Simulation summary

LaPtPdAl2(100) surface (No. 129) (4.4 Å thin film) was studied in HSE, where its computed band-gap energy equals 0.0 eV.

Within mBEEF, Zr4Ni7Ge6 (No. 229) is found to have an average DOS within approximately ±0.4 eV of the Fermi level of 0.751 states/eV per atom.

Within HSE, Ba2CdAsBi(110) surface (No. 36) (18.3 Å thin film) is found to have a valence band maximum below the vacuum level of 2.8 eV.

Within r2SCANh, Ag substituting for Ta in Ba2LaTaO6 (C2/m) (1 in 4) is found to have a computed maximum bandgap in the neighbourhood of the Fermi energy of 2.284 eV and a computed energy of the lowest unoccupied state relative to the highest occupied state of 1.679 eV.

CuPtSb(010) surface (No. 64) (12.0 Å thin film) was studied in GGA-PBEsol, where its average DOS within approximately ±0.2 eV of the Fermi level equals 0.502 states/eV per atom.

The (110) surface of MnRu2As (Fm-3m) (8.4 Å film) was studied in LDA, where its average DOS within approximately ±0.2 eV of the Fermi level equals 0.571 states/eV per atom, its spin polarization near the Fermi level equals 31.87 % and its largest on-site spin moment equals 3.518 Bohr magnetons.

Within r²SCAN, PbGe2F6(010) surface (No. 12) (13.9 Å thin film) is found to have a computed minimum vertical band gap of 3.873 eV.

Within GGA-PBEsol, a Sn_Nb center (6-fold site) in Nb3B2 (No. 127) (1 out of 18) is found to have a substitution energy of 3.9 eV.

The (001) surface of KCuS (Pnma) (9.3 Å film) was studied in HISS, where its computed band-gap energy equals 2.6 eV.

Within mTASK, a neutral V_Sb center (next to 2 Se and 4 Te) in a sheet of Sb2SeTe2 (20-atom host supercell) (remark: doubtful) is found to have an E_vac − E_F of 4.8 eV.

Sr2OTe(110) surface (No. 63) (12.2 Å thin film) was studied in HISS, where its valence band maximum below the vacuum level equals 5.0 eV.

CsVCl6 (No. 12) was studied in GGA-PBEsol (remark: doubtful), where its hole conductivity effective mass (directional harmonic mean) equals 2.125 m₀.

Nb substituting for Co in TaCo2Al (Fm-3m) (1 in 16) was studied in GGA-PBEsol, where its substitution energy equals 1.9 eV.

Within r²SCAN, C14 Laves phase GdOs2(10-10) surface (4.6 Å thin film) is found to have an average DOS within approximately ±0.2 eV of the Fermi level of 1.111 states/eV per atom, a spin polarization near the Fermi level of -2.90 % and a largest on-site spin moment of 7.204 Bohr magnetons.

A Cl_O center (site 2 of 3) in BaHfAs2O8 (No. 12) (1 out of 24) was studied in HSE, where its computed maximum bandgap in the neighbourhood of the Fermi energy equals 2.224 eV, its computed energy of the lowest unoccupied state relative to the highest occupied state equals 1.847 eV, its total spin magnetic moment of the cell equals 1 Bohr magnetons and its largest on-site spin moment equals 0.254 Bohr magnetons.

YbNi2B2C (I4/mmm) was studied in HSE, where its average DOS within approximately ±0.2 eV of the Fermi level equals 0.206 states/eV per atom.